Simulation summary

## 2H-cadmium iodide
r²SCAN+D4, averaged at 300 K results
mean hole mass: 0.96 mₑ

## BaBe2Cl6 (C2, No. 5)
r²SCAN+rVV10 results
calculated band gap: 5.46 eV

## Rb2LiAlH6 (Fm-3m, No. 225)
rev-vdW-DF2 results
density: 2.70 g/cm³
energy above competing phases: 17 meV/atom

## BeB2C2 (Pbcm, No. 57)
r2SCAN results
net magnetic moment: 0.00 μB/atom

## BiPO4 (P21/m)
HSE06 results
calculated least direct gap: 5.52 eV

## KBa4Sb3O (I4/mcm, No. 140)
r²SCAN+rVV10 results
calculated Kane energy of the transition across the least direct gap: 0.02 eV
calculated height of the onset of absorption above the band gap: 0.35 eV

## Bi3TeI (R3m, No. 160)
vdW-DF-cx results
volume: 36.5 Å³/atom

## MgAlB4 (P6/mmm, No. 191)
r2SCAN results
share of sunlight that a flat surface absorbs: 40 %
plasmonic quality −ε1/ε2 at 555 nm: 0.00
reflectance at 555 nm: 43 %
transmittance of daylight through a film 10 nm thick: 49 %
contrast of the reflectance between polarisations at 555 nm: 33 points
ratio of the second-greatest to the greatest of the three principal plasma energies: 1

## Cs2Te (Fm-3m)
r²SCAN+rVV10 results
volume: 58.0 Å³/atom

## Ba2Ti2SiO8 (Pc)
PBE0 results
calculated band gap: 6.34 eV

## antifluorite magnesium stannide
HSE06 results
calculated least direct gap: 2.05 eV
experimental value: smallest direct gap 1.2 eV

## ThOs3C (Pm-3m, No. 221)
phonons alone in PBEsol, at 300 K results
mean free path of electrons at 300 K: 18.1 nm

## Mg13Zn5Te6O36 (P1, No. 1)
r2SCAN results
mean electron effective mass: 0.40 m_e

## InGeTe3 (P-31m, No. 162)
r²SCAN+rVV10 results
volume: 31.9 Å³/atom

## Rb2Sr(TeO3)2 (R-3m, No. 166)
r2SCAN results
formation energy: -1.81 eV/atom

## Hf2Os3Al9 (Cmcm, No. 63)
a learned potential, quasi-harmonic to first order, on a structure that the potential relaxed and DFT didn't results
thermal expansion along c at 300 K by a learned potential: 4.4 10⁻⁶/K

## lithium zinc nitride (P63mc, No. 186)
r2SCAN results
calculated Kane energy of the transition across the least direct gap: 4.64 eV
calculated height of the onset of absorption above the band gap: 0.08 eV

## LiMgSn4 (Pmmm)
r2SCAN results
density: 5.78 g/cm³
cohesive energy: 2.74 eV/atom
states at Fermi level: 0.443 per eV per atom

## TaNbSe2Cl2 (P3m1, No. 156)
HSE06 results
calculated band gap: 1.18 eV

## DyHS (P-6m2)
r2SCAN results
remark: 4f moments left out
net magnetic moment: 0.00 μB/atom

## KPdH4 (P4/mmm), wavelength: 633, thickness: 10
r²SCAN+rVV10, for the best-conducting or the mean polarisation results
energy of the lowest plasmon for the best-conducting or the mean polarisation: 4.63 eV
photon energy at which transitions between bands give an ε2 of 1 for the best-conducting or the mean polarisation: 0.95 eV

## AlTeI (P63mc, No. 186)
DD-r²SCANH with spin-orbit coupling results
excess of the least direct gap over the band gap by DD-r2SCANH: 0.37 eV

## Sr4InGe3 (Pmm2, No. 25)
r2SCAN results
plasma energy in r2SCAN: 2.26 eV
resistivity at 300 K of a square wire 8 nm wide in r2SCAN: 42.9 μΩ cm
phonon-limited resistivity at 77 K by Ziman's formula in r2SCAN: 8.80 μΩ cm
rise of the phonon-limited resistivity with temperature at 300 K in r2SCAN: 0.35 % per K
Drude lifetime of the electrons at 300 K in r2SCAN: 20.9 fs
ratio of the highest to the lowest resistivity by direction: 20.21

## lutetium oxyiodide (P4/nmm, No. 129)
DD-RSH-CAM with spin-orbit coupling results
calculated excess of the least direct gap over the band gap by DD-RSH-CAM: 0.21 eV

## MoOsB2C (P63mc, No. 186)
PBE results
calculated band gap: 0.00 eV

## yttrium borate (C2/c, No. 15), temperature: 300, grain: 20
Boltzmann equation in PET-MAD, on a structure that the potential relaxed and DFT didn't results
mean lattice thermal conductivity at 300 K by the Boltzmann equation in a learned potential: 6.12 W/(m K)
lattice thermal conductivity in its best direction at 300 K by the Boltzmann equation in a learned potential: 6.61 W/(m K)
lattice thermal conductivity in its worst direction at 300 K by the Boltzmann equation in a learned potential: 5.77 W/(m K)
ratio of the best direction's lattice thermal conductivity to the worst's at 300 K by the Boltzmann equation in a learned potential: 1.15
mean lattice thermal conductivity with one isotope of each element at 300 K by the Boltzmann equation in a learned potential: 6.13 W/(m K)
mean width of the phonons, as a share of their frequency, at 300 K by the Boltzmann equation in a learned potential: 1.7 %

## RbPt2S3 (R-3m, No. 166)
r2SCAN results
remark: without LO-TO splitting
highest zone-center phonon frequency: 352 cm-1

## MgTi4C2S (P63/mmc, No. 194)
r2SCAN results
formation energy: -0.98 eV/atom

## LiSrSb (F-43m, No. 216)
LDA results
calculated band gap: 1.71 eV

## CaPbBr4 (Pnc2)
rev-vdW-DF2 results
net magnetic moment: 0.00 μB/atom

## Ca4In2N (I41/amd)
r²SCAN+rVV10 results
width of the hyperbolic range of photon energy: 0.17 eV
chroma C*: 4
lightness L*: 74
redness a*: 4
yellowness b*: 2
least plasma energy over polarisations: 1.49 eV

## RhPS (Pca21, No. 29)
r2SCAN results
formation energy: -0.87 eV/atom